Computed values

compound & symmetry & case & method & remark & quadrupole coupling eQVzz/h of ⁵⁵Mn [MHz] & field-gradient asymmetry η \\
\hline
wurtzite GaN & P63mc & Ca on Ga's site next to Mn on Ga's site, charge +1, spin 1, about Cs symmetry, nucleus: Mn with 4 N at 1.73 to 1.83 Å, part of the defect and with the most spin & HSE06 hybrid DFT & not checked against measurements & 17.0 & 0.72 \\